Computed values

- MnRuP<sub>2</sub>(100) [Pmn2<sub>1</sub>, orthorhombic], d<sub>slab</sub> = 8.9 Å: DFT-PBE (remark: doubtful: it includes the strain energy of another functional's geometry) E<sub>surf</sub> 1.84 J m-2
- PtPdSi<sub>2</sub>(010) [Pmc2<sub>1</sub>, orthorhombic], d<sub>slab</sub> = 18.0 Å: RPBE (remark: doubtful: it includes the strain energy of another functional's geometry) E<sub>surf</sub> 1.75 J m-2
- CoCu(11-20) [P-6m2, hexagonal], d<sub>slab</sub> = 7.4 Å: PET-OMat-S (machine-learned potential) E<sub>surf</sub> 1.95 J m-2
- trigonal Te [P3121], (0001) surface, 7.9 Å film: PBEsol+D3 (remark: doubtful: it includes the strain energy of another functional's geometry) E<sub>surf</sub> 0.72 J m-2
- FePt<sub>2</sub>Ni<sub>2</sub>(10-11) [R-3m, rhombohedral], d<sub>slab</sub> = 4.6 Å: EAM (force field) E<sub>surf</sub> 2.19 J m-2
- ScAlP<sub>2</sub>(11-20) [P3m1, trigonal], d<sub>slab</sub> = 8.0 Å: PET-OMat-S (machine-learned potential) E<sub>surf</sub> 0.71 J m-2
- rutile-type IrO<sub>2</sub>(001), d<sub>slab</sub> = 4.8 Å: MACE-MPA-0 (machine-learned potential) E<sub>surf</sub> 2.08 J m-2
- TiVO<sub>4</sub>(010) [Cmmm, orthorhombic], d<sub>slab</sub> = 13.2 Å: PW91 (remark: doubtful: it includes the strain energy of another functional's geometry) E<sub>surf</sub> 0.32 J m-2
- orthorhombic tridymite (SiO2) [C2221], (110) surface, 4.4 Å film: PET-OMAD-S (machine-learned potential) E<sub>surf</sub> 0.55 J m-2 [experimental value: SiO2 (amorphous): mean surface energy = 0.26 J/m² (296 K, total surface energy, anhydrous, heat of solution)]
- Ti(110) [Fm-3m, cubic], d<sub>slab</sub> = 14.3 Å: DFT-PBEsol E<sub>surf</sub> 2.06 J m-2 [experimental value: Ti (P63/mmc): mean surface energy = 1.7 J/m²]
- In<sub>2</sub>SbBi(010) [P2<sub>1</sub>/m, monoclinic], d<sub>slab</sub> = 7.2 Å: SevenNet-l3i5 (machine-learned potential) E<sub>surf</sub> 0.37 J m-2
- γ-TiCu(001), d<sub>slab</sub> = 11.9 Å: DFT-PBEsol (remark: doubtful: it includes the strain energy of another functional's geometry) E<sub>surf</sub> 2.73 J m-2
- KNaTe [Pnma], (001) surface, 18.8 Å film: DFT-PBE E<sub>surf</sub> 0.27 J m-2
- Au<sub>3</sub>CuSn<sub>4</sub>(100) [C2/m, monoclinic], d<sub>slab</sub> = 16.5 Å: PET-OMAD-S (machine-learned potential) E<sub>surf</sub> 0.96 J m-2
- LiAlO2 [P41212], (001) surface, 6.3 Å film: PET-MAD-S 1.6+D3(BJ) (machine-learned potential) E<sub>surf</sub> 2.01 J m-2
- epsilon-Au<sub>3</sub>In(100), d<sub>slab</sub> = 9.4 Å: PET-OMAD-S (machine-learned potential) E<sub>surf</sub> 0.81 J m-2
- CdIn2Se4 [I-42m], (101) surface, 15.9 Å film: DFT-PBEsol (remark: doubtful: it includes the strain energy of another functional's geometry) E<sub>surf</sub> 0.48 J m-2
- Zr<sub>2</sub>SiGe(010) [P2<sub>1</sub>/m, monoclinic], d<sub>slab</sub> = 3.9 Å: rev-vdW-DF2 (remark: doubtful: it includes the strain energy of another functional's geometry) E<sub>surf</sub> 1.93 J m-2
- GaAlP2 [R3m], (11-20) surface, 7.7 Å film: r2SCAN+D3(BJ) (remark: doubtful: it includes the strain energy of another functional's geometry) E<sub>surf</sub> 1.12 J m-2
- L12 MnPt<sub>3</sub>(111) [Pm-3m, cubic], d<sub>slab</sub> = 8.9 Å: DFT-PBEsol E<sub>surf</sub> 2.01 J m-2
- monoclinic Co<sub>3</sub>Se<sub>4</sub>(001), d<sub>slab</sub> = 10.6 Å: rSCAN (remark: doubtful: it includes the strain energy of another functional's geometry) E<sub>surf</sub> 1.25 J m-2
- Cd<sub>2</sub>SeTe(11-20) [P3m1, trigonal], d<sub>slab</sub> = 6.8 Å: DFT-r2SCAN (remark: doubtful: it includes the strain energy of another functional's geometry) E<sub>surf</sub> 0.27 J m-2
- LiNb2O5 [Pmmn], (010) surface, 18.2 Å film: DFT-r2SCAN E<sub>surf</sub> 0.91 J m-2
- HfMoSi(001) [Pnma, orthorhombic], d<sub>slab</sub> = 12.2 Å: DFT-PBEsol E<sub>surf</sub> 2.66 J m-2
- AlYO<sub>3</sub>(11-20) [P3m1, trigonal], d<sub>slab</sub> = 9.9 Å: SevenNet-0 (machine-learned potential) E<sub>surf</sub> -0.14 J m-2
- Rb<sub>2</sub>PdC<sub>2</sub>(11-20) [P-3m1, trigonal], d<sub>slab</sub> = 8.0 Å: revPBE (remark: doubtful: it includes the strain energy of another functional's geometry) E<sub>surf</sub> 0.27 J m-2
- Co<sub>4</sub>Pd(010) [Immm, orthorhombic], d<sub>slab</sub> = 7.1 Å: EAM (force field) E<sub>surf</sub> 1.98 J m-2
- O'3-NaNiO2 [C2/m], (100) surface, 5.0 Å film: DFT-r2SCAN E<sub>surf</sub> 1.25 J m-2
- Sn<sub>3</sub>Bi<sub>2</sub>(0001) [P-3m1, trigonal], d<sub>slab</sub> = 7.0 Å: r2SCAN+SOC (remark: doubtful: it includes the strain energy of another functional's geometry) E<sub>surf</sub> 0.13 J m-2
- W<sub>3</sub>Ge<sub>2</sub>Si<sub>4</sub>(100) [C2/m, monoclinic], d<sub>slab</sub> = 17.8 Å: DFT-PBE (remark: doubtful: it includes the strain energy of another functional's geometry) E<sub>surf</sub> 2.16 J m-2
- Ga<sub>3</sub>P<sub>2</sub>As(100) [I-4m2, tetragonal], d<sub>slab</sub> = 3.9 Å: DFT-PBEsol E<sub>surf</sub> 0.65 J m-2
- marcasite-type NiAs<sub>2</sub>(100), d<sub>slab</sub> = 4.7 Å: DFT (LDA) E<sub>surf</sub> 1.75 J m-2